Simulation summary

Calculations on tetragonal K3Zn2F7 (I4/mmm) (+2.4% biaxial strain in (100), no Poisson relaxation) with PET-MAD-S 1.6 (machine-learned potential) yield a ΔE vs. the undeformed cell of 6.893 meV per atom and a mean biaxial stress (tension positive) of 2.950 GPa.
With r²SCAN, we obtain for tetragonal scheelite bismuth vanadate (+3% biaxial strain in (110), no Poisson relaxation) a ΔE vs. the undeformed cell of 17.30 meV per atom and a mean biaxial stress (tension positive) of 5.581 GPa.
With r²SCAN, we obtain for Hg4SiGe3Te4 (P3m1) (-2.25% biaxial strain in the (0001) plane) (remark: doubtful) a ΔE vs. the undeformed cell of 2.959 meV per atom.
Calculations on monoclinic Ca3Sn2PbTe6 (C2/m) (+1% biaxial strain in (001), no Poisson relaxation) with PET-OMAD-S (machine-learned potential) yield a ΔE vs. the undeformed cell of 1.946 meV per atom and a mean biaxial stress (tension positive) of 0.961 GPa.
Calculations on orthorhombic VRu2 (Immm) (-0.8% biaxial strain parallel to (100)) with MACE-MPA-0 (machine-learned potential) yield a ΔE vs. the undeformed cell of 2.693 meV per atom and a mean biaxial stress (tension positive) of -3.958 GPa.
With DFT-LDA, we obtain for rhombohedral GeSc2Te4 (R-3m) (+1.5% biaxial strain in (0001), no Poisson relaxation) a ΔE vs. the undeformed cell of 3.987 meV per atom and a mean biaxial stress (tension positive) of 1.489 GPa.
Calculations on Ba2ReH7 (Cm) (+1.6% biaxial strain in the (001) plane) with GGA-PBEsol yield a ΔE vs. the undeformed cell of 1.660 meV per atom and a mean biaxial stress (tension positive) of 1.194 GPa.
With MACE-MPA-0 (machine-learned potential), we obtain for hexagonal WC (P-6m2) (+6.75% shear strain between [0001] and [11-20]) a ΔE vs. the undeformed cell of 33.10 meV per atom and a stress in shear of 14.98 GPa.
With PET-OMAD-S (machine-learned potential), we obtain for orthorhombic Ca2SnTe3 (Immm) (+2% [010] uniaxial strain, lateral dimensions fixed) a ΔE vs. the undeformed cell of 3.756 meV per atom and a uniaxial stress (+ tensile, − compressive) of 1.848 GPa.
Calculations on tetragonal Cs5AgCl4 (I4/mmm) (+1.6% [001] uniaxial strain, lateral dimensions fixed) with PET-MAD-S 1.6 (machine-learned potential) yield a ΔE vs. the undeformed cell of 0.999 meV per atom and a uniaxial stress (+ tensile, − compressive) of 0.431 GPa.
Calculations on tetragonal Cs2PoBrCl5 (I4mm) (+2% biaxial strain parallel to (100)) with r²SCAN yield a ΔE vs. the undeformed cell of 1.805 meV per atom and a mean biaxial stress (tension positive) of 0.409 GPa.
Calculations on orthorhombic B3As2Sb (Imm2) (uniaxial strain ∥ [010]: +1.5%) with DFT-LDA yield a ΔE vs. the undeformed cell of 2.762 meV per atom and a uniaxial stress (+ tensile, − compressive) of 4.003 GPa.